Computed values

Formula & Space group & Method & Result \\
\hline
orthorhombic Ba$_{3}$Ag$_{9}$Zn$_{2}$ & Immm, orthorhombic & r2SCAN meta-GGA & states at the Fermi level per eV per atom of its element (Ba 5d) 0.62; states at the Fermi level per eV per atom of its element (Ag 4d) 0.029; states at the Fermi level per eV per atom of its element (Zn 3d) 0.004 \\
La2RhSn3 & Cm & r2SCAN meta-GGA & states at the Fermi level per eV per atom of its element (La 5d) 0.98; states at the Fermi level per eV per atom of its element (La 4f) 0.11; states at the Fermi level per eV per atom of its element (Rh 4d) 0.56; states at the Fermi level per eV per atom of its element (Sn 5s) 0.047; states at the Fermi level per eV per atom of its element (Sn 5p) 0.46 \\
orthorhombic Mg$_{2}$AgZn$_{3}$ & Fmmm, orthorhombic & r2SCAN meta-GGA & states at the Fermi level per eV per atom of its element (Ag 4d) 0.025; states at the Fermi level per eV per atom of its element (Zn 3d) 0.004 \\
V4Mo3Ru & P4/mmm & r2SCAN meta-GGA & states at the Fermi level per eV per atom of its element (V 3d) 0.44; states at the Fermi level per eV per atom of its element (Mo 4d) 0.43; states at the Fermi level per eV per atom of its element (Ru 4d) 0.34 \\
Ag6AuZn2 & C2/m & r2SCAN meta-GGA & states at the Fermi level per eV per atom of its element (Ag 4d) 0.035; states at the Fermi level per eV per atom of its element (Au 5d) 0.065; states at the Fermi level per eV per atom of its element (Zn 3d) 0.005 \\
tetragonal HfZr$_{2}$Bi & I-4, tetragonal & r2SCAN meta-GGA & states at the Fermi level per eV per atom of its element (Hf 5d) 0.72; states at the Fermi level per eV per atom of its element (Zr 4d) 0.61; states at the Fermi level per eV per atom of its element (Bi 6s) 0.010; states at the Fermi level per eV per atom of its element (Bi 6p) 0.075 \\
tetragonal La$_{4}$RuAg$_{3}$ & P4/mmm, tetragonal & r2SCAN meta-GGA & states at the Fermi level per eV per atom of its element (La 5d) 1.07; states at the Fermi level per eV per atom of its element (La 4f) 0.11; states at the Fermi level per eV per atom of its element (Ru 4d) 0.53; states at the Fermi level per eV per atom of its element (Ag 4d) 0.078 \\
Sc4InGeN2 & P-6m2 & r2SCAN meta-GGA & states at the Fermi level per eV per atom of its element (Sc 3d) 0.67; states at the Fermi level per eV per atom of its element (In 5s) 0.041; states at the Fermi level per eV per atom of its element (In 5p) 0.27; states at the Fermi level per eV per atom of its element (Ge 4s) 0.012; states at the Fermi level per eV per atom of its element (Ge 4p) 0.18; states at the Fermi level per eV per atom of its element (N 2p) 0.022 \\
orthorhombic RbYbHfF$_{7}$ & Cmcm, orthorhombic & r2SCAN meta-GGA & states at the Fermi level per eV per atom of its element (Yb 5d) 0.002; states at the Fermi level per eV per atom of its element (Yb 4f) 0.94; states at the Fermi level per eV per atom of its element (Hf 5d) 0.001; states at the Fermi level per eV per atom of its element (F 2p) 0.001 \\
tetragonal HfMnGa$_{2}$ & P4/mmm, tetragonal & r2SCAN meta-GGA & states at the Fermi level per eV per atom of its element (Hf 5d) 0.49; states at the Fermi level per eV per atom of its element (Mn 3d) 0.58; states at the Fermi level per eV per atom of its element (Ga 4s) 0.024; states at the Fermi level per eV per atom of its element (Ga 4p) 0.12 \\
monoclinic Ag$_{3}$Zn$_{7}$Al$_{2}$ & P2/m, monoclinic & r2SCAN meta-GGA & states at the Fermi level per eV per atom of its element (Ag 4d) 0.040; states at the Fermi level per eV per atom of its element (Zn 3d) 0.006; states at the Fermi level per eV per atom of its element (Al 3p) 0.31 \\
tetragonal Ca$_{2}$MgAuN & P4/mmm, tetragonal & r2SCAN meta-GGA & states at the Fermi level per eV per atom of its element (Ca 3d) 0.46; states at the Fermi level per eV per atom of its element (Au 5d) 0.026; states at the Fermi level per eV per atom of its element (N 2p) 0.19 \\